Formula; Space group; Theory; Electron effective mass along [100] [m0]; m_e* at 18° from the ab-plane normal [m0]; m_e* at 21° from b [m0]
triclinic Cd(PF6)Cl; P1, No. 1; r2SCAN+rVV10; 0.31; 0.88; 0.98